First-principles data

1. α-cristobalite SiO2(101) with 4.9 single silanols per nm², band of the C-C stretch of CH bonded to two C and Ru (mixed with the bend of CH bonded to two C and Ru; the higher in wavenumber of 2 such; 2 modes per cell) at the reacting site after the step O-H* + RuCp2 → O-Ru(C5H5)* + CpH, 1.6 nm² cell: PBEsol (remark: not checked against measurements; the product may have lower forms) IR intensity per cell from the dynamic dipole normal to the surface 0.4 km/mol
2. one Nb atom on free-standing monolayer 1H-MoS2 with three empty S columns about one ring, where it lands, in a periodic sheet of 75 atoms: r2SCAN+rVV10 E_HOMO vs. vacuum level on the side with the atom -5.47 eV, LUMO energy referenced to vacuum at the atom-bearing face -5.02 eV
3. CuAu-type In₀.₅Ga₀.₅As, In-site Si paired with a vacant Ga site, In and Ga in alternate (001) planes (the real alloy is mostly random), charge -2, C1 symmetry, local vibrational mode: the highest of 3: r2SCAN proportion of the vibrational mode's kinetic energy localised on the silicon of the defect 0.83, mode kinetic energy fraction on As at 2.37 Å from the defect's Si 0.11, mode kinetic energy fraction on As at 2.42 Å from the defect's Si 0.04, vibration angle of the defect's Si atom with respect to the c-axis 42 degrees
4. SiHI2 adsorbed on Si-terminated tetragonal MoSi2(112) precovered with 5.6 I per nm², 1.24 nm² cell: r2SCAN+rVV10//rev-vdW-DF2 (remark: the same calculation in rev-vdW-DF2 missed its lab check on clean surfaces; the surface itself rearranges; the layer rearranges into a higher form than its reference, and a lower one may exist; the search may have missed a lower arrangement of the layer) formation energy taking HI(g), SiH₄(g) and H₂(g) as reference states -1.56 eV
5. the reaction CH2CHC* → CHCHC* + H* on Al-terminated Ni2Al3(10-11): rev-vdW-DF2 C-H bond length in the transition state (breaking bond) 1.59 Å, absolute value of the transition-state imaginary frequency, frozen slab 1201 cm^-1, Q_ads^TS (Bader, net) -3.13 e, ΔE_ZPE‡ for the forward reaction -0.19 eV
6. cubic Y₂O₃, Y-site Zr paired with a vacant O site, charge 0, spin 1/2, on the Y site with 6 O at a mean 2.28 Å, about C1 symmetry, nucleus: O with 4 Y at 2.26 to 2.31 Å, 5.73 Å from the atom with the most spin: HSE06 Fermi contact hyperfine coupling a_iso of ¹⁷O -7.77 MHz, A_dip(¹⁷O) (A∥ = A_iso + 2A_dip) -1.41 MHz, ¹⁷O CQ -0.77 MHz, EFG asymmetry (Vxx − Vyy)/Vzz 0.46, Voronoi spin population of the atom 0.028 electrons, atomic s spin population ρs (PAW sphere) 0.001 electrons
7. gas-phase dissociative electron attachment e⁻ + Se(NH2)(OtBu) → Se(NH2)⁻ + OtBu: r2SCAN-D4//ωB97X-D3(BJ) (remark: not checked against measurements) 0 K thermochemical limit for the reaction 0.84 eV
8. bare Si₀.₂₅Ge₀.₇₅(001)-2×1, band of the bend of SiH bonded to two Ge and Si (2 modes per cell) at the reacting site after the step SiH4(g) → SiH3* + H* (at the two atoms of one dimer (bare Si and bare Si)), cell area 2.5 nm²: rev-vdW-DF2 (remark: not checked against measurements; the product may have lower forms) IR intensity per cell from the dynamic dipole normal to the surface 0.2 km/mol
9. the reaction Ni(CH2CHCH2)2* → Ni(CH2CHCH2)(CH2CCH2)* + H* on Si-terminated NiSi2(111) precovered with 15.6 Ni per nm², 1.15 nm² cell: rev-vdW-DF2 (remark: this method missed its lab check on clean surfaces' barriers) transition-state energy referenced to the vapor-phase reactant -1.54 eV
10. reaction Si2Cl6* → 2 SiCl3* on Si-terminated IrSi(011) (axes b < a < c) precovered with 19.1 Ir per nm², surface cell area 1.57 nm²: RPBE//rev-vdW-DF2 (remark: the surface itself rearranges; DFT didn't follow the whole path; the saddle is mainly another motion than the bond's breaking; the reactant is unbound in this method, so this means little) Ea from the adsorbed reactant 0.96 eV
11. bare a-InGaZnO₄, reaction ZrCl4 → ZrCl3* + Cl* (dissociative adsorption), 1.16 nm² supercell: r2SCAN+rVV10 (remark: one patch of a glass that a learned potential made) d(Zr–O) of the new bond in the product 1.99 Å, d(Cl–Ga) of the new bond in the product 2.40 Å
12. Ir_5/m-WO₃(001) (clean surface), lowest-energy geometry found, no chemical reaction with the support: r2SCAN+rVV10 (remark: this method missed its lab check; an atom lies within the surface) cluster binding energy per atom vs. separated adatoms on the surface (positive = bound) 1.29 eV, energy required to detach a single atom from the cluster onto the bare surface as an isolated adatom 1.65 eV
13. wurtzite AlN [P63mc], Be on Al's site next to Zn on Al's site, charge -1, spin 1/2, about Cs symmetry, nucleus: Al with 4 N at 1.87 to 1.90 Å, 1.9 Å from the atom with the most spin, mean of 2 alike: DD-PBE0 on HSE06 geometries ²⁷Al quadrupolar coupling constant 3.58 MHz, Voronoi spin population of the atom -0.001 electrons
14. GaN [P63mc], cleavage through a sheet of interstitial H in the (10-10) plane, wurtzite structure, 6.04 H per nm² or 1 per primitive cell of the plane, neutral cell, cut between atomic planes 1.84 Å apart, with Ga and N outermost on both sides: r2SCAN normal traction Tn at rigid opening δ = 0.25 Å 17.3 GPa, normal traction Tn at rigid opening δ = 0.45 Å 20.2 GPa, normal traction Tn at rigid opening δ = 0.65 Å 17.7 GPa, normal traction Tn at rigid opening δ = 0.9 Å 10.7 GPa, normal traction Tn at rigid opening δ = 1.4 Å 1.32 GPa, normal traction Tn at rigid opening δ = 2.2 Å 0.48 GPa
15. an O vacancy near the interface of HfO2 on Ge(001), 1.1 Å into the amorphous HfO2 from interface 2, the lower (001) face of Ge against HfO2, at a site bonded to 1 Ge + 1 Hf: HSE06 (remark: one site in one model; one charge is only metastable; includes a wider rearrangement of the stack; a nearby site is lower; a lower state of another sort isn't counted; not converged with the cell's size; this method missed its lab check; includes rebonding) charge transition level above the Ge VBM for -1 → 0, at the fixed geometry of the initial charge state 0.67 eV, E_relax after vertical transition (-1 → 0) 1.23 eV, ΔQ (0/-1) 35.7 amu^½ Å
16. the aqueous equilibrium [Au(C2H7NO)(H2O)3]³⁺ + C2H7NO ⇌ [Au(C2H7NO)2(H2O)]³⁺ + 2 H2O, ligand, in any protonation state: ethanolamine: PBE0-D3(BJ)/SMD//B3LYP-D4 with 12 explicit outer waters (remark: the same calculation in ωB97M-V/SMD missed its lab check; the method's mean absolute error on like measurements is 3.3 log units) log10 of the stability constant at 25 °C 11.9
17. CH₃CH(CH₃)OH* decomposition to CH₃C(CH₃)OH* + H* over Rh(111) in the presence of coadsorbed ethylcyclopentadienyl (EtCp) at 1.9 nm⁻², surface cell area 1.57 nm²: harmonic transition-state theory on RPBE//rev-vdW-DF2 (remark: may be too fast, as any rise to the separated fragments isn't counted) log10(kf/s⁻¹) at 200 °C 4.7, log10(kf/s⁻¹) at 300 °C 6.1, log10(kf/s⁻¹) at 400 °C 7.2
18. added carbon atom in amorphous TiSi, average over simulation cells, without tunneling correction: RPBE + harmonic transition-state theory on rescaled r2SCAN geometries and vibrations (remark: not checked against measurements; a site's energy may be too low, if the glass itself settled; a most stable site has a host atom moved to another place, and a lower one may have been missed; for H in metallic glasses such barriers are mostly above the measured ones; a learned potential made the glass; may be off by several orders of magnitude) log10 of the diffusion coefficient in m²/s at 25 °C -42.0, log10 of the diffusion coefficient in m²/s at 100 °C -34.9, log10 of the diffusion coefficient in m²/s at 400 °C -22.3
19. single Ta atom adsorbed on the Ru(0001) surface at a biaxial tensile strain of 1.5%: r2SCAN+rVV10 (remark: not checked against measurements) surface migration energy by the hopping mechanism, easiest direction 0.540 eV
20. pristine Cu(110), ordered monolayer of the carboxylic acid C9H18O2 (R-COOH → RCOO* + ½ H2, R = octyl): r2SCAN+rVV10 on rev-vdW-DF2 geometries (remark: not checked against measurements; a thicker slab binds a little more weakly; a small difference, which magnifies errors) differential reaction energy per molecule from 3.72 to 4.46 molecules/nm² (negative = favorable) -2.0 eV, differential reaction energy per molecule from 4.46 to 5.58 molecules/nm² (negative = favorable) -2.0 eV
21. zinc blende GaP [F-43m, cubic], P-site Ge, charge 0, spin 1/2, about C1 symmetry, nucleus: P with 4 Ga at 2.36 to 2.38 Å, 3.89 Å from the atom with the most spin: HSE06 (remark: sensitive to the k-mesh; the isotropic part lacks core polarization) eigenvalue of A(³¹P) closest to zero 3.44 MHz, ³¹P principal hyperfine coupling constant (intermediate in magnitude) 5.55 MHz, ³¹P principal hyperfine coupling constant (largest in magnitude) 73.1 MHz
22. Zr adatom on a free-standing GaS monolayer containing a single top-layer S vacancy: HSE06+rVV10 on r2SCAN+rVV10 geometries (remark: the same calculation in r2SCAN+rVV10 missed its lab check; may not be converged) energy at the top of the pass-through barrier, relative to the atom far from the sheet -3.47 eV, energy of the penetration transition state referenced to the adatom on the pristine sheet -0.20 eV
23. amorphous indium gallium zinc oxide with an atomic ratio of In:Ga:Zn = 1:3:6, O atom (bonded to 1 Ga and 2 Zn; to 1 Ga and 3 Zn without the defect; 3.93 Å from the defect) at an O vacancy with one H 2.3 Å away (charge -1; as H on metal; the missing O was bonded to 1 Ga and 3 Zn; the metals nearest to the vacant site are Ga at 1.5 Å, Zn at 1.7 Å, Zn at 1.7 Å, Zn at 2.6 Å and In at 3.4 Å): r2SCAN (remark: such values missed their lab check; a learned potential made the glass; metals trap two of the electrons, and in HSE06 such forms are almost never as stable as charge +1) nuclear quadrupole coupling constant C_Q of ¹⁷O 4.12 MHz, electric-field-gradient (EFG) asymmetry η 0.71
24. decomposition of HCl* to Cl* and H* on the (011) surface of PtSi indexed with b < a < c, Si-terminated and precovered with 7.6 Pt per nm², surface cell area 1.58 nm²: rev-vdW-DF2 (remark: this method missed its lab check on clean surfaces' barriers; the layer has a lower arrangement that the search missed; the saddle has no imaginary mode on a rigid slab) transition-state energy referenced to the vapor-phase reactant -0.31 eV